According to DFT-r2SCAN, Mg2Pd5Cu (space group Pbam) has a V/N of 14.8 Å³ per atom.